monoclinic HfO2 (P21/c), Al on Hf's site next to Ta on Hf's site, in its lowest form at each charge by r2SCAN (remark: the supercell may bias an open shell's anisotropy; not checked against measurements) -> lowest principal value of the elastic dipole (positive if it expands the crystal) (charge -1, Fermi level at the valence band top) -21.1 eV, middle principal value of the elastic dipole (positive if it expands the crystal) (charge -1, Fermi level at the valence band top) -3.9 eV, highest principal value of the elastic dipole (positive if it expands the crystal) (charge -1, Fermi level at the valence band top) -2.2 eV